compound	space group	system	method	remark	E(α = 1 μm⁻¹) [eV]
DyAlCO	P63mc	gap: own, wavelength: 589, thickness: 500	r²SCAN with independent particles and r²SCAN+rVV10's gap, where absorption reaches 1 per μm	by direct transitions alone, 0.83 eV above the indirect gap	2.45
Sr3CdO4	Pm-3m, cubic	-	an independent-particle absorption spectrum (r²SCAN+rVV10, shifted to HSE06's gap)	by direct transitions alone, 0.57 eV above the indirect gap	2.46
CdSnAsP	I212121, orthorhombic	-	r²SCAN with independent particles and HSE06's gap, where absorption reaches 1 per μm	-	0.85
Mg2GeSiN4	Pmn21, orthorhombic	-	r²SCAN+rVV10 with independent particles and HSE06's gap, where absorption reaches 1 per μm	0.31 eV above the gap	4.32